First-principles data

Formula, Symmetry, System, expt., Theory, Result
MgSi3C2N2, "Pmn2_1, orthorhombic", -, -, r2SCAN, bulk modulus 211 GPa
alpha-PbO2-type stannic oxide, -, temperature: 300, "SnO2 (tetragonal, P42/mnm): thermal conductivity = 51.4 W/(m K) (single crystal, along c, 298 K, laser flash)", r2SCAN, lattice thermal conductivity along c at 300 K by the Boltzmann equation in r2SCAN 31.28 W/(m K)
CsAg3Hg2SnAs4Se12, P1, -, -, HSE06, calculated band gap 1.45 eV
MgHfS3, "R3c, rhombohedral", -, -, r2SCAN, net moment 0.00 μB per atom